First-principles data

| Compound | Symmetry | System | Method | Remark | Result |
|---|---|---|---|---|---|
| glassy SiO_x at x = 1.75 (Si₄₀O₇₀ structural model) | - | reaction Si-Si + NH3 → Si-NH2 + H-Si of one molecule with one Si-Si bond, at one 2.37 Å bond picked for a low transition state, with the attacked Si bonded to 3 O and 1 Si, and the leaving Si to 3 O and 1 Si at angles of 107°, 110° and 112° to the bond, in the product | r2SCAN+rVV10 | the glass is a bond-switching model | Si(attacked)–Si(leaving) distance 3.64 angstrom; Si(attacked)–N(molecule) distance 1.71 angstrom; distance between the attacking molecule's nitrogen and the transferring hydrogen 2.50 angstrom; distance between the leaving-group silicon and the transferring hydrogen 1.44 angstrom |
| the reaction CH2ICH* → CH2CH* + I* on W(110) | - | - | r2SCAN+rVV10//rev-vdW-DF2 | the same calculation in rev-vdW-DF2 missed its lab check; the saddle is mainly another motion than the bond's breaking | activation energy from the adsorbed reactant 0.01 eV |
| ordered ZnSe₀.₂₅S₀.₇₅ | P4̄3m, #215 | Ga_Zn, an ordered alloy | r2SCAN meta-GGA | - | unpaired electron count at charge +1 0.0; unpaired electron count at charge 0 1; unpaired electron count at charge -1 0.0 |
| additional silver atom in the amorphous Zn₂SiO₄ matrix | - | charge +1, mean over cells | r2SCAN meta-GGA | not checked against measurements; a learned potential made the glass | effective migration barrier over 10 Å, measured from the lowest site 1.75 eV |
| non-crystalline Ga-Zn oxide of metal composition Ga:Zn = 5:1 | - | O atom (bonded to 2 Ga and 1 Zn; 3.82 Å from the defect) at an O vacancy holding two H (charge 0; as two H on metals; the missing O was bonded to 3 Ga; nearest metals Ga at 1.8 Å, Ga at 2.1 Å, Ga at 2.2 Å, Ga at 3.1 Å and Zn at 3.4 Å) | r2SCAN meta-GGA | such values missed their lab check; a learned potential made the glass | oxygen-17 quadrupolar coupling C_Q 5.75 MHz; electric-field-gradient (EFG) asymmetry η 0.31 |
| aluminum nitride | - | (B_Al + B_Al) complex, charge -1, spin 1/2, about C1 symmetry, nucleus: N with 1 B at 1.58 Å and 3 Al at 1.91 to 1.92 Å, 1.58 Å from the atom with the most spin | r2SCAN on HSE06 geometries | this charge is never the stable one; in a test radical the isotropic part was over 25% off the all-electron value | ¹⁴N isotropic hyperfine coupling constant 16.5 MHz; axial part b of the ¹⁴N hyperfine interaction (A∥ = a_iso + 2b) 2.08 MHz |
| germanium | - | (Al_Ge + S_Ge) complex, at the measured lattice, charge 0, spin 1/2, about C3v symmetry, nucleus: Al with 1 S at 2.41 Å and 3 Ge at 2.46 Å, part of the defect, 3.95 Å from the atom with the most spin | HSE06 hybrid DFT | the cell is far too small for this state; sensitive to the k-mesh | e²qQ/h of ²⁷Al 12.5 MHz; EFG asymmetry (V_xx − V_yy)/V_zz 0.00; Voronoi spin population of the atom 0.015 electrons; p-orbital spin population in the atom's PAW sphere 0.003 electrons |
| Al(CH₃)₂Cl adsorbate on Al-terminated Al₃Ta(110) bearing 7.2 Br atoms nm⁻² | - | 1.4 nm² cell | rev-vdW-DF2 | the surface itself rearranges; the layer rearranges into a lower form than its reference; may include a further rebuilding of the surface | shortest Cl–Al bond length between adsorbate and surface 2.27 angstrom; d_Al–C of the adsorbed species 1.95 angstrom; d_Al–Cl of the adsorbed species 2.35 angstrom |
| non-crystalline Ga-Zn oxide of metal composition Ga:Zn = 2:1 | - | O atom (bonded to 2 Ga and 1 Zn; 2.73 Å from the defect) at an O vacancy holding one H (charge +1; as H on metal; the missing O was bonded to 2 Ga and 1 Zn; nearest metals Ga at 1.8 Å, Zn at 2.1 Å, Ga at 2.7 Å, Ga at 3.6 Å and Ga at 3.6 Å) | HSE06 on r2SCAN geometries | such values missed their lab check; a learned potential made the glass | oxygen-17 quadrupolar coupling C_Q 5.63 MHz |
| C_i near the a-Al₂O₃/a-InGaZn₄O₇ interface | - | 0.1 Å into the amorphous Al2O3 from interface 2, bonded to 2 O + 1 Zn at charge +3, bonded to 1 Ga + 1 O + 1 Zn at charge 0 | HSE06 hybrid DFT | one site in one model; the defect moves or rebonds away from this site | total spin moment in charge state +3 1 Bohr magnetons; shortest bond length of the C atom, to O, charge state +3 1.226 angstrom; IAO partial charge on C (charge state +3) 0.42 e; Hirshfeld spin population of the most spin-polarized atom, C, charge state +3 0.43 Bohr magnetons |
| the reaction AlCl3* → AlCl2* + Cl* on Al/Ni-terminated NiAl(110) precovered with 22.4 Ni per nm² | - | 0.94 nm² cell | optB88-vdW//rev-vdW-DF2 | the same calculation in rev-vdW-DF2 missed its lab check on clean surfaces' barriers; the surface itself rearranges; the program warned about an electronic state; the layer rearranges into a higher form than its reference, and a lower one may exist | activation energy from the adsorbed reactant 0.33 eV |
| hydroxylated monoclinic ZrO₂(001), with 7.5 bridging OH per nm² | - | reaction O-H* + TaCl5 → O-TaCl4* + HCl (first ligand exchange), 1.07 nm² cell | HSE06-D3(BJ)//r2SCAN+rVV10 | r2SCAN+rVV10 missed its lab check on barriers; a higher saddle may lie on the way; a lower path may exist; the saddle may be that of another motion | E_a, measured from an intermediate 1.55 eV; energy of the activated complex with the isolated reactants taken as zero -1.34 eV; E_b,rev from an intermediate state 1.35 eV |
| WF₆(ads) → WF₅(ads) + F(ads) on WSi₂(112) (tetragonal, Si termination, Cl precoverage 6.4 nm⁻²) | - | 1.24 nm² cell | r2SCAN+rVV10//rev-vdW-DF2 | the same calculation in rev-vdW-DF2 missed its lab check on clean surfaces' barriers; the surface itself rearranges; the layer has a lower arrangement that the search missed; may include a further rebuilding of the surface | activation energy from the adsorbed reactant 0.49 eV |
| gas-phase dissociative electron attachment e⁻ + Se(NHMe)(NEtMe) → Se(NHMe)⁻ + NEtMe | - | - | B2GP-PLYP-D3(BJ)//ωB97X-D3(BJ) | not checked against measurements | thermochemical threshold E_th(0 K) 0.53 eV |
| glassy Ga₂O₃ | - | Ga atom (bonded to 4 O; to 5 O without the defect; 2.05 Å from the defect) at an O vacancy (charge 0; the missing O was bonded to 3 Ga; nearest metals Ga at 2.1 Å, Ga at 2.1 Å, Ga at 2.3 Å, Ga at 3.0 Å and Ga at 3.2 Å) | HSE06 on r2SCAN geometries | such values missed their lab check; a learned potential made the glass | ⁷¹Ga quadrupolar coupling constant C_Q -15.7 MHz |
| clean (001)-oriented C54 TiSi₂ surface | - | N atom (bonded to 2 C and Zr) of intact adsorbed Zr(NMe2)4, coverage 0.64 per nm² | r2SCAN on r2SCAN+rVV10 geometries | the thin slab distorts; the surface is metastable, as it has a lower form; a bond of the surface opens; the hole is probably overscreened in this small cell; a charge-transfer final state, so the main line may lie higher | net Bader charge of the core-ionized nitrogen atom, core-hole charge included -1.19 e; Bader electron gain ΔN of the adsorbate in response to core ionization (overestimates the transferred charge) 0.69 |
| rearranged form of bare monoclinic HfO2(001), then modified (added HCl: 0.9 per nm²) | - | recoil ejection of HfCl from the surface, kick along the outward normal to the group HfCl as a whole with ligands that it shared with its neighbours, which has 5 Hf-O and 1 Cl-Hf bonds to the surface and whose Hf lies 1.97 Å below the highest atom, 1.06 nm² cell at 0 K | r2SCAN molecular dynamics | not checked against measurements | estimated outward kinetic energy E_k retained by HfClO₂ after ejection by a recoil of 19.75 eV 1.36 eV; estimated outward kinetic energy E_k retained by HfClO₂ after ejection by a recoil of 29.61 eV 12.40 eV |
| HfO₂ layer on the (001) surface of silicon | - | O atom (bonded to 3 Hf at 2.00 to 2.17 Å; 3.5 Å from the defect's centre; 2.9 Å into the amorphous HfO2 from the interface) at an O vacancy with added H (charge +3; 0.5 Å into the amorphous HfO2 from the interface) in a stack | r2SCAN ΔSCF on HSE06 geometries | atoms' shifts narrowly missed their lab check; one small model of the interface; includes a wider rearrangement of the stack; atoms move off their sites; the passivant doesn't stay bonded at the defect | O 1s chemical shift from the average binding energy in the bulk-like region of the amorphous HfO₂ in the absence of the defect 0.39 eV |
| dissociation of adsorbed CH₃CH₂I into adsorbed CH₃CHI and H on PF₃-precovered Rh(111) (3.0 PF₃ per nm²) | - | 1.01 nm² cell | rev-vdW-DF2 | this method missed its lab check on clean surfaces' barriers; the barrier may be too high, as the path starts above the reactants' lowest state; only an estimate, as no saddle converged; a reactant or product has no intact minimum; the clean surface's value is doubtful; further bonds break past the saddle | transition-state energy relative to that on the clean surface, both referenced to the gas phase 0.37 eV |
| atomic F on Al-precovered (15.8 nm⁻²) Al/Rh-terminated RhAl(110) | - | 1.01 nm² cell | optB88-vdW//rev-vdW-DF2 | the same calculation in rev-vdW-DF2 missed its lab check on clean surfaces; the surface itself rearranges | adsorption energy E_ads (negative = bound) -5.75 eV; ΔE_ads relative to the clean surface (positive = weaker adsorption) -0.99 eV |
| (0001)-oriented beta-Si₃N₄ with surface concentrations of 6.0 NH₂/nm2 and 6.0 NH/nm2 | - | reaction B-N-H* + Ti(NMe2)4 → B-N-Ti(NMe2)3* + HNMe2 (next cycle's ligand exchange; following N-H* + BCl3 → N-BCl2* + HCl and then N-BCl2* + NH3 → N-BCl(NH2)* + HCl and then N-BCl(NH2)* + NH3 → N-B(NH2)2* + HCl; the grafted B is bonded to one NH of the surface), 1.50 nm² cell | r2SCAN+rVV10 | - | slab HOMO energy vs. vacuum before reaction -4.29 eV; E_LUMO − E_vac of the slab before reaction -0.57 eV; vacuum-referenced highest occupied level of the reacted slab once any volatile product has desorbed -4.30 eV; energy of the slab's lowest unoccupied state relative to the vacuum level after reaction and removal of any gas-phase product -1.19 eV |
| bare Mo(110) | - | C atom (bonded to 3 H and O) of intact adsorbed Hf(MeCp)2Me(OMe), coverage 0.65 per nm² | r2SCAN+rVV10 | partly dissociated, with a bond stretched by over 18%; at best metastable, as a reacted form is lower | shortest C–H bond length 1.09 angstrom; longest C–H bond length 1.10 angstrom; C-O bond distance 1.42 angstrom; height above the topmost non-hydrogen atom of the adsorbate-free surface 3.1 angstrom |
| MgZnO2 (Pmc21) with Ge on 3.12% of the Mg sites (6.6×10²⁰ cm⁻³) | - | ordered alloy, periodic array of neutral dopants, at the undoped r2SCAN lattice, no spin-orbit coupling | TASK on r2SCAN geometries | not checked against measurements | conduction band velocity renormalization v/v_undoped at the nominal Fermi level for one electron per dopant (corrected for Brillouin-zone folding) 0.93; fraction of spectral weight remaining in the unfolded conduction band at the one-electron-per-dopant filling level 89 %; germanium admixture in the conduction band at the level reached if each dopant gave one electron 2.2 %; projected weight of the undoped conduction band on the atom to be replaced, at the level one electron per dopant would reach 0.3 % |
| tantalum nitride | P6̄2m, #189 | silver diffusion via vacancies, on Ta's site, paired with a vacancy of Ta | r2SCAN meta-GGA | not checked against measurements; may not be converged with the cell's size | solute–vacancy binding enthalpy at 0 K (positive when the pair is bound) 0.24 eV |
| (101) surface of α-cristobalite SiO₂ with a single-silanol density of 4.9 nm⁻² | - | O atom (in Cl2HO3Si; bonded to 2 O) of the adsorbed product of the step O-SiHCl2* + O3 → O-SiCl2(OOOH)* (earlier: SiHCl3 binds at O-H and loses Cl as HCl), coverage 0.61 per nm² | r2SCAN+rVV10 | the product may have lower forms | length of the shortest oxygen–oxygen bond 1.40 angstrom; upper end of the O–O bond-length range 1.48 angstrom; height above the topmost non-hydrogen atom of the adsorbate-free surface 2.2 angstrom |
| reaction of the OH⁻ anion with Si(GeH₃)(OH)₂–GeH₃ (model compound for SiGe) that cleaves the Si–Ge linkage in water | - | no further explicit waters, etchant at 1 mol/L, associative path | B3LYP-D4/C-PCM | this method missed its lab check; with so few waters the barrier may be far off; ωB97M-V's barriers for Ge and SiGe are far above those from measured etch rates | Gibbs free energy increase at 25 °C between the two points that define the ωB97M-V barrier 68.0 kJ mol⁻¹ |
| Fe at the coincidence interface of Ru(0001) with β-Si₃N₄(0001) | - | substituting on the most compressed Ru site, one solute atom per 1.58 nm², matched at 25:3 surface cells, rotated by 30°, Si3N4 strained by 2.6% and 2.6% | r2SCAN meta-GGA | not checked against measurements; an idealized interface, with no sites tried inside the Si3N4 | ΔE_seg (bulk Ru substitutional reference, negative = exothermic segregation) -0.41 eV |
| amorphous In2O3 | - | In atom (bonded to 6 O; 3.81 Å from the defect) at interstitial H (charge +1; as a hydroxyl; nearest metals In at 2.4 Å, In at 2.7 Å, In at 2.8 Å, In at 2.9 Å and In at 3.7 Å) | LAK on r2SCAN geometries | such values missed their lab check, which had only other elements; a learned potential made the glass | ¹¹⁵In quadrupolar coupling constant C_Q 168 MHz |
| oxygen vacancy with an added hydrogen atom near the interface of HfO₂ deposited on GaN(0001) | - | 0.8 Å into the amorphous HfO2 from interface 1, the Ga face, (0001), of GaN against HfO2 | HSE06 hybrid DFT | one site in one model; includes a wider rearrangement of the stack; not checked against measurements | H passivation (binding) energy vs. interstitial H at 4.6 Å depth in amorphous HfO₂, E_C − E_F = 0 in GaN, positive if bound 0.06 eV |
| α-alumina | - | (Ca_Al + F_O) complex, charge +2, spin 1, about C1 symmetry | DD-PBE0 on HSE06 geometries | - | integrated spin density summed over all Al sites -0.03 electrons; integrated spin density summed over all Ca sites 0.03 electrons; integrated spin density summed over all F sites 0.00 electrons; integrated spin density summed over all O sites 2.01 electrons |
| an extra Ar atom in amorphous Ta4N5 | - | mean over cells, most stable site half filled in equilibrium with ideal Ar gas | PBEsol on rescaled r2SCAN geometries | not checked against measurements; a most stable site has a host atom moved to another place, and a lower one may have been missed; a cell of the glass isn't fully settled; a learned potential made the glass | log10 gas pressure (bar, 25 °C) 49.4; log10 gas pressure (bar, 100 °C) 40.8; log10 gas pressure (bar, 400 °C) 25.6 |
| rutile titanium dioxide | - | V_Ti, net spin 2 μB at charge 0 and 1 μB at charge -1 | HSE06 hybrid DFT | one charge is never the lowest (negative U); one vibration describes it poorly; depends on the cell's size; the host also self-traps holes; from an extrapolated curve; such barriers missed their lab check, and real ones can be far lower | classical h⁺ capture barrier (CCD curve crossing, q_initial = -1) 0.01 eV; Marcus barrier for hole capture in charge state -1 0.01 eV |